Calculated properties

| Formula | Symmetry | Theory | Result |
|---|---|---|---|
| ScRh4CuIn2 | P4/mmm | r²SCAN | interband imaginary permittivity ε″ at 3 eV 13; interband imaginary permittivity ε″ at 5 eV 8.7 |
| Au4GaSn | Cmc21 | r²SCAN | interband imaginary permittivity ε″ at 0.5 eV 147; interband imaginary permittivity ε″ at 0.75 eV 100; interband imaginary permittivity ε″ at 1 eV 69; interband imaginary permittivity ε″ at 1.25 eV 45; interband imaginary permittivity ε″ at 1.5 eV 31; interband imaginary permittivity ε″ at 2 eV 17 |
| Ti2CrIn | P4/mmm | r²SCAN | interband imaginary permittivity ε″ at 0.5 eV 32; interband imaginary permittivity ε″ at 0.75 eV 27; interband imaginary permittivity ε″ at 1 eV 23; interband imaginary permittivity ε″ at 1.25 eV 23; interband imaginary permittivity ε″ at 1.5 eV 25; interband imaginary permittivity ε″ at 2 eV 25 |
| V2NiSi | P4/mmm | r²SCAN | interband imaginary permittivity ε″ at 0.5 eV 54; interband imaginary permittivity ε″ at 0.75 eV 41; interband imaginary permittivity ε″ at 1 eV 37; interband imaginary permittivity ε″ at 1.25 eV 32; interband imaginary permittivity ε″ at 1.5 eV 34; interband imaginary permittivity ε″ at 2 eV 22 |
| SrPd2Zn2 | I4/mmm | r²SCAN | interband imaginary permittivity ε″ at 0.5 eV 55; interband imaginary permittivity ε″ at 0.75 eV 58; interband imaginary permittivity ε″ at 1 eV 46; interband imaginary permittivity ε″ at 1.25 eV 36; interband imaginary permittivity ε″ at 1.5 eV 20; interband imaginary permittivity ε″ at 2 eV 9.4 |
| Ti4Zn2O | Fd-3m | r²SCAN | interband imaginary permittivity ε″ at 3 eV 15; interband imaginary permittivity ε″ at 5 eV 8.1 |
| TiNi6Al | P4/mmm | r²SCAN | interband imaginary permittivity ε″ at 0.5 eV 21; interband imaginary permittivity ε″ at 0.75 eV 36; interband imaginary permittivity ε″ at 1 eV 50; interband imaginary permittivity ε″ at 1.25 eV 53; interband imaginary permittivity ε″ at 1.5 eV 48; interband imaginary permittivity ε″ at 2 eV 37 |
| CaAgGe2 | Pnma | r²SCAN | interband imaginary permittivity ε″ at 0.5 eV 21; interband imaginary permittivity ε″ at 0.75 eV 26; interband imaginary permittivity ε″ at 1 eV 16; interband imaginary permittivity ε″ at 1.25 eV 13; interband imaginary permittivity ε″ at 1.5 eV 15; interband imaginary permittivity ε″ at 2 eV 15 |
| Zr3AuN | Pm-3m | r²SCAN | interband imaginary permittivity ε″ at 0.5 eV 4.9; interband imaginary permittivity ε″ at 0.75 eV 21; interband imaginary permittivity ε″ at 1 eV 30; interband imaginary permittivity ε″ at 1.25 eV 20; interband imaginary permittivity ε″ at 1.5 eV 20; interband imaginary permittivity ε″ at 2 eV 22 |
| copper germanium telluride (Cu2GeTe3) | Imm2 | r2SCAN+rVV10 | interband imaginary permittivity ε″ at 0.5 eV 12; interband imaginary permittivity ε″ at 0.75 eV 11; interband imaginary permittivity ε″ at 1 eV 11; interband imaginary permittivity ε″ at 1.25 eV 13; interband imaginary permittivity ε″ at 1.5 eV 9.5; interband imaginary permittivity ε″ at 2 eV 6.4 |
| BaFeF6 | R-3m | r2SCAN+U | interband imaginary permittivity ε″ at 3 eV 0.26; interband imaginary permittivity ε″ at 5 eV 2.2 |
| ScCu2Zn2Ga2 | C2/m | r²SCAN | interband imaginary permittivity ε″ at 3 eV 15; interband imaginary permittivity ε″ at 5 eV 8.5 |
| La4Ni3Pt | Pmm2 | r²SCAN | interband imaginary permittivity ε″ at 0.5 eV 44; interband imaginary permittivity ε″ at 0.75 eV 27; interband imaginary permittivity ε″ at 1 eV 20; interband imaginary permittivity ε″ at 1.25 eV 21; interband imaginary permittivity ε″ at 1.5 eV 23; interband imaginary permittivity ε″ at 2 eV 21 |
| MgRh5Al4 | P4/mmm | r²SCAN | interband imaginary permittivity ε″ at 3 eV 12; interband imaginary permittivity ε″ at 5 eV 4.7 |
| La2Cu3Ga5 | P-4m2 | r²SCAN | interband imaginary permittivity ε″ at 0.5 eV 83; interband imaginary permittivity ε″ at 0.75 eV 44; interband imaginary permittivity ε″ at 1 eV 35; interband imaginary permittivity ε″ at 1.25 eV 33; interband imaginary permittivity ε″ at 1.5 eV 27; interband imaginary permittivity ε″ at 2 eV 30 |
| Nb2Ga3Ge | C2/m | r²SCAN | interband imaginary permittivity ε″ at 0.5 eV 45; interband imaginary permittivity ε″ at 0.75 eV 42; interband imaginary permittivity ε″ at 1 eV 44; interband imaginary permittivity ε″ at 1.25 eV 35; interband imaginary permittivity ε″ at 1.5 eV 30; interband imaginary permittivity ε″ at 2 eV 25 |
| Y6Se3S2 | C2/m | r²SCAN | interband imaginary permittivity ε″ at 0.5 eV 56; interband imaginary permittivity ε″ at 0.75 eV 38; interband imaginary permittivity ε″ at 1 eV 30; interband imaginary permittivity ε″ at 1.25 eV 27; interband imaginary permittivity ε″ at 1.5 eV 18; interband imaginary permittivity ε″ at 2 eV 8.4 |
| Hf5Al3N | P63/mcm | r²SCAN | interband imaginary permittivity ε″ at 0.5 eV 38; interband imaginary permittivity ε″ at 0.75 eV 35; interband imaginary permittivity ε″ at 1 eV 30; interband imaginary permittivity ε″ at 1.25 eV 26; interband imaginary permittivity ε″ at 1.5 eV 26; interband imaginary permittivity ε″ at 2 eV 23 |
| Y3NiPt2Sn3 | P-62m | r²SCAN | interband imaginary permittivity ε″ at 0.5 eV 16; interband imaginary permittivity ε″ at 0.75 eV 19; interband imaginary permittivity ε″ at 1 eV 34; interband imaginary permittivity ε″ at 1.25 eV 31; interband imaginary permittivity ε″ at 1.5 eV 27; interband imaginary permittivity ε″ at 2 eV 21 |
| Hf2Al3 | P4/m | r²SCAN | interband imaginary permittivity ε″ at 0.5 eV 71; interband imaginary permittivity ε″ at 0.75 eV 47; interband imaginary permittivity ε″ at 1 eV 35; interband imaginary permittivity ε″ at 1.25 eV 30; interband imaginary permittivity ε″ at 1.5 eV 24; interband imaginary permittivity ε″ at 2 eV 23 |
| Pd3Zn | Pmmn | r²SCAN | interband imaginary permittivity ε″ at 3 eV 11; interband imaginary permittivity ε″ at 5 eV 5.6 |
| Sc10Sn4N3 | I4/mmm | r²SCAN | interband imaginary permittivity ε″ at 3 eV 11; interband imaginary permittivity ε″ at 5 eV 8.6 |
| Zr3AgN | Pm-3m | r²SCAN | interband imaginary permittivity ε″ at 3 eV 14; interband imaginary permittivity ε″ at 5 eV 5.7 |
| Y3Ni2Zn | P4/mmm | r²SCAN | interband imaginary permittivity ε″ at 0.5 eV 82; interband imaginary permittivity ε″ at 0.75 eV 37; interband imaginary permittivity ε″ at 1 eV 29; interband imaginary permittivity ε″ at 1.25 eV 18; interband imaginary permittivity ε″ at 1.5 eV 12; interband imaginary permittivity ε″ at 2 eV 8.7 |
| La3Mg3PdAu2 | P-62m | r²SCAN | interband imaginary permittivity ε″ at 0.5 eV 76; interband imaginary permittivity ε″ at 0.75 eV 43; interband imaginary permittivity ε″ at 1 eV 30; interband imaginary permittivity ε″ at 1.25 eV 23; interband imaginary permittivity ε″ at 1.5 eV 25; interband imaginary permittivity ε″ at 2 eV 14 |
| Pu3Pd4 | R-3 | r²SCAN | interband imaginary permittivity ε″ at 3 eV 13; interband imaginary permittivity ε″ at 5 eV 9.0 |
| Ir2InSi | P2/m | r²SCAN | interband imaginary permittivity ε″ at 3 eV 14; interband imaginary permittivity ε″ at 5 eV 10 |
| MgPd5In2 | I4/mmm | r²SCAN | interband imaginary permittivity ε″ at 3 eV 7.9; interband imaginary permittivity ε″ at 5 eV 5.7 |
| Ca2CuAu4Si3 | P-4m2 | r²SCAN | interband imaginary permittivity ε″ at 0.5 eV 63; interband imaginary permittivity ε″ at 0.75 eV 37; interband imaginary permittivity ε″ at 1 eV 22; interband imaginary permittivity ε″ at 1.25 eV 15; interband imaginary permittivity ε″ at 1.5 eV 17; interband imaginary permittivity ε″ at 2 eV 13 |
| Y2Rh5AlB2 | P4/mbm | r²SCAN | interband imaginary permittivity ε″ at 3 eV 12; interband imaginary permittivity ε″ at 5 eV 10 |
| Y2Au2Sn3 | Cmcm | r²SCAN | interband imaginary permittivity ε″ at 3 eV 13; interband imaginary permittivity ε″ at 5 eV 7.6 |
| Pd4PtBi | C2/m | r²SCAN | interband imaginary permittivity ε″ at 3 eV 11; interband imaginary permittivity ε″ at 5 eV 6.2 |